## amorphous indium gallium zinc oxide with an atomic ratio of In:Ga:Zn = 3:2:1, metal atom (of those within 4 Å) whose 1s level changes most at interstitial H (charge +1)
HSE06 ΔSCF on r2SCAN geometries results
remark: not checked against measurements; a learned potential made the glass; some sites include a lasting rearrangement of the glass
In 3d binding energy shift scatter (1σ, 4 sites where the selected atom is In): 0.31 eV

## low-density a-InGaZnO4 (ρ = 4.75 g/cm³), metal with a share of the trapped electrons at interstitial H (charge -1; with two electrons trapped on metals)
LAK ΔSCF on r2SCAN geometries results
remark: not checked against measurements; a learned potential made the glass; some sites may ionize in a larger cell; some sites include a lasting rearrangement of the glass; most sites are probably less stable than at charge +1
In 3d binding energy shift scatter (1σ, 32 sites where the selected atom is In): 0.32 eV

## amorphous In-Ga oxide (In:Ga = 1:2), metal with a share of the trapped electrons at an O vacancy holding one H (charge -1; with two electrons trapped on metals)
r2SCAN ΔSCF results
remark: not checked against measurements; a learned potential made the glass; some sites may ionize in a larger cell; most sites are probably less stable than at charge +1
In 3d binding energy shift scatter (1σ, 8 sites where the selected atom is In): 0.39 eV